Simulation summary

amorphous InGaZnO4 (a-InGaZnO4), H atom (neighbours In at 1.81 Å (which has 4 O), In at 1.98 Å (3 O); nearest O at 2.94 and 3.11 Å) at an O vacancy holding one H (charge 0; as H on metal; the missing O was bonded to 2 In and 1 Zn; nearest metals In at 1.9 Å, In at 2.2 Å, Zn at 2.4 Å, Ga at 3.4 Å and Ga at 3.6 Å) by LAK on r2SCAN geometries (remark: not checked against measurements; a learned potential made the glass; it may ionize in a larger cell; this form is never the stable one in HSE06) -> one-third of the trace of the ¹H hyperfine tensor 26.4 MHz, ¹H hyperfine coupling tensor principal component (smallest in magnitude) 17.6 MHz, intermediate-magnitude principal value of the ¹H hyperfine tensor 18.4 MHz, largest-magnitude eigenvalue of the ¹H hyperfine matrix 43.3 MHz
amorphous Ga-Zn oxide (Ga:Zn = 1:1), H atom (neighbours Zn at 1.66 Å (which has 3 O), Zn at 1.68 Å (3 O); nearest O at 2.45 and 2.49 Å) at an O vacancy holding one H (charge 0; as H on metal; the missing O was bonded to 1 Ga and 3 Zn; nearest metals Zn at 2.0 Å, Zn at 2.0 Å, Ga at 2.0 Å, Zn at 2.1 Å and Zn at 3.6 Å) by LAK on r2SCAN geometries (remark: not checked against measurements; a learned potential made the glass; this form is never the stable one in HSE06) -> one-third of the trace of the ¹H hyperfine tensor 2.6 MHz, ¹H hyperfine coupling tensor principal component (smallest in magnitude) 1.5 MHz, intermediate-magnitude principal value of the ¹H hyperfine tensor 1.8 MHz, largest-magnitude eigenvalue of the ¹H hyperfine matrix 4.5 MHz
amorphous indium gallium zinc oxide with an atomic ratio of In:Ga:Zn = 1:3:2, H atom (neighbours Zn at 1.80 Å (which has 3 O); nearest O at 2.08 and 2.75 Å) with the most spin in its sphere at an O vacancy holding two H (charge +1; as two H on metals; the missing O was bonded to 1 In, 1 Ga and 2 Zn; nearest metals Ga at 1.7 Å, Zn at 1.9 Å, Zn at 2.3 Å, In at 2.8 Å and Zn at 3.5 Å) by HSE06 on r2SCAN geometries (remark: a learned potential made the glass; this form is never the stable one in HSE06) -> one-third of the trace of the ¹H hyperfine tensor 1113 MHz, ¹H hyperfine coupling tensor principal component (smallest in magnitude) 1108 MHz, intermediate-magnitude principal value of the ¹H hyperfine tensor 1114 MHz, largest-magnitude eigenvalue of the ¹H hyperfine matrix 1119 MHz
amorphous In-Zn oxide (In:Zn = 1:3), H atom (neighbours Zn at 1.74 Å (which has 3 O), Zn at 1.85 Å (4 O), In at 2.13 Å (6 O); nearest O at 2.18 and 2.34 Å) with the most spin in its sphere at interstitial H (charge 0; as H on metal; nearest metals Zn at 1.7 Å, Zn at 1.9 Å, In at 2.1 Å, In at 2.7 Å and Zn at 3.1 Å) by HSE06 on r2SCAN geometries (remark: a learned potential made the glass; the structure isn't a minimum in HSE06; this form is never the stable one in HSE06) -> one-third of the trace of the ¹H hyperfine tensor 776 MHz, ¹H hyperfine coupling tensor principal component (smallest in magnitude) 771 MHz, intermediate-magnitude principal value of the ¹H hyperfine tensor 778 MHz, largest-magnitude eigenvalue of the ¹H hyperfine matrix 779 MHz
amorphous Ga2O3, H atom (neighbours Ga at 1.54 Å (which has 3 O), Ga at 1.93 Å (4 O); nearest O at 2.38 and 2.50 Å) at an O vacancy holding one H (charge 0; as H on metal; the missing O was bonded to 3 Ga; nearest metals Ga at 1.4 Å, Ga at 1.8 Å, Ga at 2.6 Å, Ga at 3.4 Å and Ga at 3.5 Å) by LAK on r2SCAN geometries (remark: not checked against measurements; a learned potential made the glass; this form is never the stable one in HSE06) -> one-third of the trace of the ¹H hyperfine tensor 2 MHz, ¹H hyperfine coupling tensor principal component (smallest in magnitude) 0.4 MHz, intermediate-magnitude principal value of the ¹H hyperfine tensor 0.9 MHz, largest-magnitude eigenvalue of the ¹H hyperfine matrix 4.8 MHz
amorphous Ga-Zn mixed oxide with a molar Ga-to-Zn ratio of 5:1, H atom (neighbours Ga at 1.71 Å (which has 4 O), Ga at 1.84 Å (3 O); nearest O at 2.47 and 2.60 Å) at an O vacancy holding one H (charge 0; as H on metal; the missing O was bonded to 3 Ga; nearest metals Ga at 1.7 Å, Ga at 1.9 Å, Ga at 2.1 Å, Ga at 3.4 Å and Ga at 3.5 Å) by LAK on r2SCAN geometries (remark: not checked against measurements; a learned potential made the glass; it may ionize in a larger cell; this form is never the stable one in HSE06) -> one-third of the trace of the ¹H hyperfine tensor 141 MHz, ¹H hyperfine coupling tensor principal component (smallest in magnitude) 128 MHz, intermediate-magnitude principal value of the ¹H hyperfine tensor 130 MHz, largest-magnitude eigenvalue of the ¹H hyperfine matrix 164 MHz
amorphous indium gallium zinc oxide with an atomic ratio of In:Ga:Zn = 1:1:2, H that isn't a hydroxyl's at interstitial H (charge 0; with a neutral H atom or a hole on O) by HSE06 on r2SCAN geometries (remark: a learned potential made the glass; such forms are almost never the stable ones; some sites aren't minima in HSE06; most sites ionize in HSE06) -> A_iso(¹H) (avg. of 10 sites) 849 MHz, lowest isotropic hyperfine constant of ¹H across 10 sites 341 MHz, A_iso(¹H) (maximum of 10 sites) 1127 MHz, 1σ(A_iso) for ¹H over 10 sites 223 MHz, isotropic ¹H hyperfine coupling (mean over the 3 sites where it's bonded to 1 Zn) 1073 MHz, isotropic ¹H hyperfine coupling (mean over the 4 sites where it's bonded to 2 Zn) 813 MHz
amorphous In-Ga-Zn oxide (In:Ga:Zn = 2:1:1), H atom (neighbours Zn at 1.63 Å (which has 3 O), In at 2.09 Å (5 O); nearest O at 2.24 and 2.50 Å; H at 1.94 Å) with the most spin in its sphere at an O vacancy holding two H (charge +1; as two H on metals; the missing O was bonded to 1 In, 1 Ga and 1 Zn; nearest metals Zn at 1.7 Å, Ga at 2.0 Å, In at 2.3 Å, Ga at 2.8 Å and Zn at 3.6 Å) by r2SCAN (remark: a learned potential made the glass; the structure isn't a minimum in HSE06; this form is never the stable one in HSE06) -> one-third of the trace of the ¹H hyperfine tensor 645 MHz, ¹H hyperfine coupling tensor principal component (smallest in magnitude) 640 MHz, intermediate-magnitude principal value of the ¹H hyperfine tensor 647 MHz, largest-magnitude eigenvalue of the ¹H hyperfine matrix 648 MHz
amorphous indium gallium zinc oxide with an atomic ratio of In:Ga:Zn = 3:1:1, H atom (neighbours In at 1.79 Å (which has 4 O), In at 2.29 Å (3 O); nearest O at 2.71 and 2.71 Å) at an O vacancy holding one H (charge 0; as H on metal; the missing O was bonded to 4 In; nearest metals In at 2.1 Å, In at 2.1 Å, In at 2.6 Å, In at 2.6 Å and In at 2.9 Å) by LAK on r2SCAN geometries (remark: not checked against measurements; a learned potential made the glass; it may ionize in a larger cell; this form is never the stable one in HSE06) -> one-third of the trace of the ¹H hyperfine tensor 22.8 MHz, ¹H hyperfine coupling tensor principal component (smallest in magnitude) 17.6 MHz, intermediate-magnitude principal value of the ¹H hyperfine tensor 18.2 MHz, largest-magnitude eigenvalue of the ¹H hyperfine matrix 32.6 MHz
amorphous indium gallium zinc oxide with an atomic ratio of In:Ga:Zn = 4:1:1, H that isn't a hydroxyl's at an O vacancy holding one H (charge 0; with one electron trapped on metals) by LAK on r2SCAN geometries (remark: not checked against measurements; a learned potential made the glass; such forms are almost never the stable ones; most sites may ionize in a larger cell; some sites aren't minima in HSE06; some sites ionize in HSE06) -> A_iso(¹H) (avg. of 7 sites) 32 MHz, lowest isotropic hyperfine constant of ¹H across 7 sites 7 MHz, A_iso(¹H) (maximum of 7 sites) 89 MHz, 1σ(A_iso) for ¹H over 7 sites 30 MHz
amorphous indium gallium zinc oxide with an atomic ratio of In:Ga:Zn = 1:3:6, H atom (neighbours Ga at 1.59 Å (which has 3 O), Zn at 1.72 Å (4 O); nearest O at 2.29 and 2.48 Å) at an O vacancy holding one H (charge 0; as H on metal; the missing O was bonded to 1 Ga and 3 Zn; nearest metals Zn at 1.6 Å, Zn at 1.7 Å, Zn at 1.8 Å, Zn at 3.5 Å and Zn at 3.5 Å) by r2SCAN (remark: not checked against measurements; a learned potential made the glass; this form is never the stable one in HSE06) -> one-third of the trace of the ¹H hyperfine tensor 17.7 MHz, ¹H hyperfine coupling tensor principal component (smallest in magnitude) 16.2 MHz, intermediate-magnitude principal value of the ¹H hyperfine tensor 16.4 MHz, largest-magnitude eigenvalue of the ¹H hyperfine matrix 20.3 MHz
amorphous In-Zn mixed oxide with a molar In-to-Zn ratio of 5:1, H atom (neighbours Zn at 1.82 Å (which has 4 O), In at 2.11 Å (5 O), In at 2.16 Å (5 O), In at 2.38 Å (4 O); nearest O at 2.50 and 2.54 Å) at an O vacancy holding one H (charge 0; as H on metal; the missing O was bonded to 3 In and 1 Zn; nearest metals Zn at 2.1 Å, In at 2.1 Å, In at 2.2 Å, In at 2.4 Å and In at 3.4 Å) by HSE06 on r2SCAN geometries (remark: not checked against measurements; a learned potential made the glass; it may ionize in a larger cell; this form is never the stable one in HSE06) -> one-third of the trace of the ¹H hyperfine tensor 21.3 MHz, ¹H hyperfine coupling tensor principal component (smallest in magnitude) 19.8 MHz, intermediate-magnitude principal value of the ¹H hyperfine tensor 20.3 MHz, largest-magnitude eigenvalue of the ¹H hyperfine matrix 23.9 MHz
amorphous Ga-Zn mixed oxide with a molar Ga-to-Zn ratio of 1:5, H atom (neighbours Zn at 1.71 Å (which has 4 O), Zn at 1.75 Å (3 O); nearest O at 2.42 and 2.52 Å) at interstitial H (charge 0; as H on metal; nearest metals Zn at 1.7 Å, Zn at 1.7 Å, Zn at 2.4 Å, Ga at 3.0 Å and Ga at 3.3 Å) by LAK on r2SCAN geometries (remark: a learned potential made the glass; this form is never the stable one in HSE06) -> one-third of the trace of the ¹H hyperfine tensor 553 MHz, ¹H hyperfine coupling tensor principal component (smallest in magnitude) 551 MHz, intermediate-magnitude principal value of the ¹H hyperfine tensor 552 MHz, largest-magnitude eigenvalue of the ¹H hyperfine matrix 556 MHz
amorphous indium gallium zinc oxide with an atomic ratio of In:Ga:Zn = 5:1:6, H atom (neighbours Zn at 1.75 Å (which has 3 O), Zn at 1.87 Å (4 O), In at 2.24 Å (3 O); nearest O at 2.48 and 2.60 Å) at an O vacancy holding one H (charge 0; as H on metal; the missing O was bonded to 2 In and 2 Zn; nearest metals Zn at 1.9 Å, Zn at 2.1 Å, In at 2.1 Å, In at 2.3 Å and In at 3.7 Å) by r2SCAN (remark: not checked against measurements; a learned potential made the glass; this form is never the stable one in HSE06) -> one-third of the trace of the ¹H hyperfine tensor 324 MHz, ¹H hyperfine coupling tensor principal component (smallest in magnitude) 320 MHz, intermediate-magnitude principal value of the ¹H hyperfine tensor 322 MHz, largest-magnitude eigenvalue of the ¹H hyperfine matrix 329 MHz
amorphous In-Ga-Zn oxide (In:Ga:Zn = 2:1:2), H atom (neighbours Zn at 1.86 Å (which has 3 O), In at 1.93 Å (5 O), In at 2.23 Å (5 O); nearest O at 2.35 and 2.56 Å) at an O vacancy holding one H (charge 0; as H on metal; the missing O was bonded to 2 In and 2 Zn; nearest metals Zn at 1.9 Å, In at 2.1 Å, In at 2.3 Å, Zn at 2.4 Å and Ga at 2.7 Å) by LAK on r2SCAN geometries (remark: not checked against measurements; a learned potential made the glass; it may ionize in a larger cell; this form is never the stable one in HSE06) -> one-third of the trace of the ¹H hyperfine tensor -4 MHz, ¹H hyperfine coupling tensor principal component (smallest in magnitude) -1.2 MHz, intermediate-magnitude principal value of the ¹H hyperfine tensor -5.1 MHz, largest-magnitude eigenvalue of the ¹H hyperfine matrix -5.8 MHz
amorphous In-Ga oxide (In:Ga = 1:1), H atom (nearest O at 0.968 and 2.16 Å; its O has Ga at 2.15 Å (which has 5 O), Ga at 2.17 Å (5 O), In at 2.31 Å (5 O)) at interstitial H (charge 0; as a hydroxyl; nearest metals Ga at 2.4 Å, Ga at 2.6 Å, In at 2.7 Å, In at 2.8 Å and Ga at 2.8 Å) by HSE06 on r2SCAN geometries (remark: not checked against measurements; a learned potential made the glass; this form is never the stable one in HSE06) -> one-third of the trace of the ¹H hyperfine tensor -6.3 MHz, ¹H hyperfine coupling tensor principal component (smallest in magnitude) 0.7 MHz, intermediate-magnitude principal value of the ¹H hyperfine tensor -4.1 MHz, largest-magnitude eigenvalue of the ¹H hyperfine matrix -15.5 MHz